Calculated properties

Task: estimate the HSE06+D3 result for C₁₀H₁₀O₄Se₂ in P1̄.
Answer: mean electron effective mass 1.58 m_e